DFT results

* Mg8 Sn1 in I4/mmm, no. 139, (211) surface plane: r2SCAN meta-GGA surface energy 0.68 J m⁻²
* Ca1 In2 S4 in Pnma, no. 62, (101) surface plane: r²SCAN+rVV10 (remark: perhaps lowered by a distortion) surface energy 0.81 J m⁻²
* Cd1 Pt2 in I4$_{1}$/amd, no. 141, (116) surface plane: RPBE surface energy 0.93 J m⁻²
* Dy1 Ga3 in R$\bar{3}$m, no. 166, (20$\bar{2}$5) surface plane: r2SCAN meta-GGA surface energy 1.05 J m⁻²
* Au6 Sn1 Zn8 in R$\bar{3}$, no. 148, (11$\bar{2}$3) surface plane: r2SCAN meta-GGA surface energy 0.58 J m⁻²
* C1 O2 in R$\bar{3}$c, no. 167, (11$\bar{2}$0) surface plane: r2SCAN meta-GGA surface energy 0.06 J m⁻²
* AgBiCl4 in P2/c, (10-1) surface: r2SCAN meta-GGA surface energy 0.20 J m⁻²
* As1 Rh1 Sb1 in P2$_{1}$/c, no. 14, (001) surface plane: r2SCAN meta-GGA surface energy 1.10 J m⁻²
* NaNdFeWO6 in P21, (001) surface: r2SCAN meta-GGA (remark: may be polar) surface energy 1.07 J m⁻²
* Sc2Zr3Ge4 in P41212, (210) surface: r2SCAN meta-GGA surface energy 1.59 J m⁻²
* Bi1 Pd2 Sn1 in Pmmn, no. 59, (011) surface plane: r²SCAN+rVV10 surface energy 1.08 J m⁻²
* Ag1 Mg1 Pd2 in I4/mmm, no. 139, (116) surface plane: GGA-PBEsol surface energy 1.51 J m⁻²
* Ag3 Mg4 Tl1 in P4/mmm, no. 123, (110) surface plane: r2SCAN meta-GGA surface energy 0.78 J m⁻²
* ordered Zr$_{0.75}$Ti$_{0.25}$Zn in P4/mmm, no. 123, (214) surface plane: r2SCAN meta-GGA (remark: perhaps lowered by a distortion) surface energy 1.92 J m⁻²
* O6 Sn1 Sr4 in R$\bar{3}$c, no. 167, (21$\bar{3}$1) surface plane: r2SCAN meta-GGA surface energy 1.09 J m⁻²
* Bi4O7 in P-1, (101) surface: r2SCAN meta-GGA (remark: may be polar) surface energy 0.59 J m⁻²
* LaPt3Ga2 in P6/mmm, (21-32) surface: r2SCAN meta-GGA surface energy 1.26 J m⁻²
* Ag1 Hg2 In1 S4 in Cm, no. 8, (31$\bar{3}$) surface plane: r2SCAN meta-GGA surface energy 0.29 J m⁻²
* YAg in Pm-3m, (211) surface: r2SCAN meta-GGA surface energy 1.18 J m⁻²
* Mo2 Na1 O8 Pr1 in I$\bar{4}$, no. 82, (110) surface plane: r2SCAN meta-GGA surface energy 0.95 J m⁻²
* Cd1 O6 Pb2 Te1 in C2/c, no. 15, (001) surface plane: r²SCAN+rVV10 surface energy 0.98 J m⁻²
* NbNi2 in Fd-3m, (110) surface: r2SCAN meta-GGA surface energy 2.59 J m⁻²
* wurtzite HgTe in P6$_{3}$mc, no. 186, (11$\bar{2}$0) surface plane: r²SCAN+rVV10 surface energy 0.22 J m⁻²
* Bi4 In1 S7 in Cm, no. 8, (201) surface plane: r²SCAN+rVV10 surface energy 0.25 J m⁻²
* Cu5 Pd5 Sm2 in Cmmm, no. 65, (001) surface plane: r2SCAN meta-GGA surface energy 1.56 J m⁻²
* Nb6IrAu in Pm-3, (201) surface: r2SCAN meta-GGA surface energy 2.64 J m⁻²
* Au1 La1 P2 Zn1 in Cm, no. 8, (20$\bar{1}$) surface plane: r2SCAN meta-GGA surface energy 0.48 J m⁻²
* TaGa in P4/mmm, (101) surface: r2SCAN meta-GGA surface energy 1.55 J m⁻²
* Cu8In7SbSe8S8 in C2, (021) surface: r2SCAN meta-GGA surface energy 0.36 J m⁻²
* O15 Pb5 Ti3 Zr2 in Cm, no. 8, (11$\bar{2}$) surface plane: r2SCAN meta-GGA surface energy 0.88 J m⁻²
* Ni4 Sc1 Zn1 in F$\bar{4}$3m, no. 216, (100) surface plane, no spin: RPBE surface energy 1.69 J m⁻²
* Bi4 P3 Te1 in Pm, no. 6, (101) surface plane: r²SCAN+rVV10 surface energy 0.38 J m⁻²